Computed values

Formula; Symmetry; Case; Theory; Remark; Closest molybdenum–germanium distance, charge state -3 [Å]; Closest molybdenum–germanium distance, charge state -4 [Å]
GeAsSe; Pnna; interstitial Mo; r2SCAN+rVV10; this charge state isn't settled; 2.46; 2.47